Calculated properties

| Formula | Symmetry | Case | Method | Remark | Result |
|---|---|---|---|---|---|
| In1 O3 Si1 | P-31m | - | DFT (LDA) | - | mean high-frequency relative permittivity 3.796; long-wavelength index of refraction (isotropic average) 1.948; refractive index difference ne − no 0.054 |
| Al3 As2 Ga2 P3 | R3m | +1% biaxial strain parallel to (0001), zero out-of-plane strain | DFT-PBEsol | doubtful | mean high-frequency relative permittivity 10.06; long-wavelength index of refraction (isotropic average) 3.172 |
| S1 Se1 Te1 Zn3 | Cm | - | r2SCAN+D3(BJ) | - | mean high-frequency relative permittivity 6.633; long-wavelength index of refraction (isotropic average) 2.575 |
| Li2CuAsS4 | I-42m | - | DFT-PBEsol | doubtful | mean high-frequency relative permittivity 8.166; long-wavelength index of refraction (isotropic average) 2.858 |
| yttrium niobate | I4₁/amd | under +1.5% shear between [100] and [001] | r2SCAN+D3(BJ)-ATM | - | mean high-frequency relative permittivity 3.770; long-wavelength index of refraction (isotropic average) 1.942 |
| LiIrSe2 | P-3m1 | on the lattice of LiIrS2 | r2SCAN+D3(BJ)-ATM | doubtful | mean high-frequency relative permittivity 14.71; long-wavelength index of refraction (isotropic average) 3.836 |
| CsVOBr3Cl | P1 | - | DFT-r2SCAN | doubtful | mean high-frequency relative permittivity 3.856; long-wavelength index of refraction (isotropic average) 1.964 |
| C6 Mg1 N6 O6 Sr2 | R-3 | - | r2SCAN+D3(BJ)-ATM | - | mean high-frequency relative permittivity 3.263; long-wavelength index of refraction (isotropic average) 1.806; refractive index difference ne − no -0.304 |
| Li2 Na2 O4 Ti1 | C2/m | lattice parameters set to Na₂Li₂HfO₄ values | r2SCAN+D3(BJ)-ATM | - | mean high-frequency relative permittivity 3.423; long-wavelength index of refraction (isotropic average) 1.850 |
| Cd1 Mg1 S2 | Pc | - | DFT-PBEsol | - | mean high-frequency relative permittivity 5.513; long-wavelength index of refraction (isotropic average) 2.348 |
| Cd2 K1 Li2 O4 Rb1 | Cm | - | DFT-r2SCAN | - | mean high-frequency relative permittivity 3.695; long-wavelength index of refraction (isotropic average) 1.922 |
| Sr2HfS4 | Pbam | +1% uniaxial strain along [010] | r2SCAN+D3(BJ) | - | mean high-frequency relative permittivity 5.370; long-wavelength index of refraction (isotropic average) 2.317 |
| As1 Cu1 K5 Sb1 | R3m | - | DFT-PBEsol | doubtful | mean high-frequency relative permittivity 6.608; long-wavelength index of refraction (isotropic average) 2.571 |
| Ca4 S1 Se7 Si2 | Pm | +1.6% biaxial strain parallel to (100), zero out-of-plane strain | DFT-r2SCAN | - | mean high-frequency relative permittivity 5.238; long-wavelength index of refraction (isotropic average) 2.289 |
| Cl2 Li1 Tl1 | Cmcm | (010)-plane biaxial strain: -1.5% | DFT-r2SCAN | - | mean high-frequency relative permittivity 3.465; long-wavelength index of refraction (isotropic average) 1.862 |
| As2 Ir2 Se1 Te1 | P2₁ | - | DFT-r2SCAN | - | mean high-frequency relative permittivity 16.37; long-wavelength index of refraction (isotropic average) 4.046 |